{"compound": "Ba3 C4 Co1", "space_group": "C2/m", "method": "HSEsol", "theoretical energy gap [eV]": 0.00}